Calculated properties

a-InZnO (In:Zn = 1:2), Zn atom (bonded to 6 O; to 4 O without the defect; 2.53 Å from the defect) at interstitial H (charge +1; as a hydroxyl; nearest metals Zn at 2.3 Å, Zn at 2.4 Å, In at 2.5 Å, Zn at 2.5 Å and Zn at 2.6 Å)
functional: r²SCAN
remark: not checked against measurements; a learned potential made the glass; without the cell's charged background, about 0.2 eV higher per unit of positive charge; with the core hole its sign may differ
initial-state Zn 1s core-level shift (CLS) from the mean Zn binding energy in the defect-free film: -0.20 eV
change in the atom's initial-state Zn 1s binding energy on introducing the defect: -0.10 eV

a-GaZnO (Ga:Zn = 1:1), Zn atom (with a share of the trapped electrons; neighbours O at 1.92, 2.06 and 2.10 Å; nearest metal Zn at 2.40 Å; 2.42 Å from the defect) at an O vacancy holding one H (charge -1; as H on metal; the missing O was bonded to 2 Ga and 2 Zn; nearest metals Ga at 1.7 Å, Zn at 2.1 Å, Ga at 2.3 Å, Zn at 2.4 Å and Zn at 2.8 Å)
functional: r²SCAN
remark: not checked against measurements; a learned potential made the glass; it may ionize in a larger cell; metals trap two of the electrons; without the cell's charged background, about 0.2 eV higher per unit of positive charge; with the core hole its sign may differ
initial-state Zn 1s core-level shift (CLS) from the mean Zn binding energy in the defect-free film: 0.22 eV
change in the atom's initial-state Zn 1s binding energy on introducing the defect: -0.19 eV

amorphous indium gallium zinc oxide with an atomic ratio of In:Ga:Zn = 1:1:2, Zn atom (bonded to 5 O; 2.92 Å from the defect) at an O vacancy holding one H (charge +1; as H on metal; the missing O was bonded to 1 In, 1 Ga and 2 Zn; nearest metals Ga at 1.8 Å, Zn at 2.2 Å, In at 2.5 Å, Zn at 2.9 Å and Ga at 3.2 Å)
functional: r²SCAN
remark: not checked against measurements; a learned potential made the glass; without the cell's charged background, about 0.2 eV higher per unit of positive charge; with the core hole its sign may differ
initial-state Zn 1s core-level shift (CLS) from the mean Zn binding energy in the defect-free film: 0.04 eV
change in the atom's initial-state Zn 1s binding energy on introducing the defect: -0.10 eV

amorphous In-Zn oxide (In:Zn = 1:3), Zn atom (bonded to 4 O; 2.91 Å from the defect) at an O vacancy holding two H (charge +2; as one H on metal and a hydroxyl; the missing O was bonded to 3 In and 1 Zn; nearest metals Zn at 1.7 Å, In at 2.0 Å, In at 2.6 Å, In at 3.0 Å and In at 3.6 Å)
functional: r²SCAN
remark: not checked against measurements; a learned potential made the glass; without the cell's charged background, about 0.2 eV higher per unit of positive charge; with the core hole its sign may differ
initial-state Zn 1s core-level shift (CLS) from the mean Zn binding energy in the defect-free film: -0.18 eV
change in the atom's initial-state Zn 1s binding energy on introducing the defect: 0.09 eV

amorphous indium gallium zinc oxide with an atomic ratio of In:Ga:Zn = 1:3:6, Zn atom (neighbours O at 1.93, 1.93, 2.07 and 2.09 Å; nearest metal Zn at 2.71 Å; 3.06 Å from the defect) at interstitial H (charge +1; as a hydroxyl; nearest metals Zn at 2.5 Å, Ga at 2.7 Å, In at 2.8 Å, Zn at 3.0 Å and Zn at 3.1 Å)
functional: r²SCAN
remark: not checked against measurements; a learned potential made the glass; without the cell's charged background, about 0.2 eV higher per unit of positive charge; with the core hole its sign may differ
initial-state Zn 1s core-level shift (CLS) from the mean Zn binding energy in the defect-free film: 0.69 eV
change in the atom's initial-state Zn 1s binding energy on introducing the defect: 0.43 eV

a-InZnO (In:Zn = 1:5), Zn atom (bonded to 4 O; 2.72 Å from the defect) at interstitial H (charge +1; as a hydroxyl; nearest metals Zn at 2.3 Å, Zn at 2.3 Å, Zn at 2.6 Å, Zn at 2.6 Å and Zn at 2.7 Å)
functional: r²SCAN
remark: not checked against measurements; a learned potential made the glass; without the cell's charged background, about 0.2 eV higher per unit of positive charge; with the core hole its sign may differ
initial-state Zn 1s core-level shift (CLS) from the mean Zn binding energy in the defect-free film: 0.04 eV
change in the atom's initial-state Zn 1s binding energy on introducing the defect: -0.09 eV

a-GaZnO (Ga:Zn = 2:1), Zn atom (bonded to 3 O; 3.79 Å from the defect) at interstitial H (charge -1; as H on metal; nearest metals Ga at 1.6 Å, Zn at 2.1 Å, Zn at 2.8 Å, Ga at 2.9 Å and Zn at 3.5 Å)
functional: r²SCAN
remark: not checked against measurements; a learned potential made the glass; usually not the lowest form at this charge; includes a lasting rearrangement of the glass; without the cell's charged background, about 0.2 eV higher per unit of positive charge; with the core hole its sign may differ
initial-state Zn 1s core-level shift (CLS) from the mean Zn binding energy in the defect-free film: -0.18 eV
change in the atom's initial-state Zn 1s binding energy on introducing the defect: -0.04 eV

amorphous indium gallium zinc oxide with an atomic ratio of In:Ga:Zn = 3:2:1, Zn atom (bonded to 5 O; 3.86 Å from the defect) at interstitial H (charge +1; as a hydroxyl; nearest metals In at 2.3 Å, In at 2.5 Å, In at 2.6 Å, Zn at 2.7 Å and In at 2.8 Å)
functional: r²SCAN
remark: not checked against measurements; a learned potential made the glass; without the cell's charged background, about 0.2 eV higher per unit of positive charge; with the core hole its sign may differ
initial-state Zn 1s core-level shift (CLS) from the mean Zn binding energy in the defect-free film: 0.15 eV
change in the atom's initial-state Zn 1s binding energy on introducing the defect: 0.04 eV